First-principles data

- PbSe2Sn [P1], neutral Se monovacancy (V_Se) (site 4 of 6), cell size N_atoms = 24: PBEsol average displacement of first-nearest-neighbor atoms away from the defect site -0.097 angstrom, maximum host-atom displacement Δr_max 0.240 angstrom
- Al4GaInN6 [Cm], neutral N monovacancy (V_N) (site 3 of 6), cell size N_atoms = 36: PBE average displacement of first-nearest-neighbor atoms away from the defect site -0.016 angstrom, maximum host-atom displacement Δr_max 0.073 angstrom
- AlAsGaSb [Pm], neutral Al on the As site (Al_As) (site 2 of 2), cell size N_atoms = 32: LDA average displacement of first-nearest-neighbor atoms away from the defect site 0.011 angstrom, maximum host-atom displacement Δr_max 0.101 angstrom
- Ge3Mo2Nb2Si5 [Amm2], neutral Si monovacancy (V_Si) (next to 1 Ge, 3 Mo, 2 Nb and 4 Si), cell size N_atoms = 36: r2SCAN average displacement of first-nearest-neighbor atoms away from the defect site 0.034 angstrom, maximum host-atom displacement Δr_max 0.118 angstrom
- Ge3N4 [I-43d], neutral N monovacancy (V_N), cell size N_atoms = 28: PBEsol average displacement of first-nearest-neighbor atoms away from the defect site -0.093 angstrom, maximum host-atom displacement Δr_max 0.127 angstrom
- HfTi [Cm], neutral Hf monovacancy (V_Hf) (site 3 of 3), cell size N_atoms = 36: PBEsol average displacement of first-nearest-neighbor atoms away from the defect site -0.039 angstrom, maximum host-atom displacement Δr_max 0.342 angstrom
- AsMo [P63/mmc], neutral As monovacancy (V_As), cell size N_atoms = 32: r2SCAN average displacement of first-nearest-neighbor atoms away from the defect site 0.039 angstrom, maximum host-atom displacement Δr_max 0.109 angstrom
- Al2AsSb [P-4m2], neutral Sb monovacancy (V_Sb), cell size N_atoms = 32: PBE average displacement of first-nearest-neighbor atoms away from the defect site -0.449 angstrom, maximum host-atom displacement Δr_max 0.645 angstrom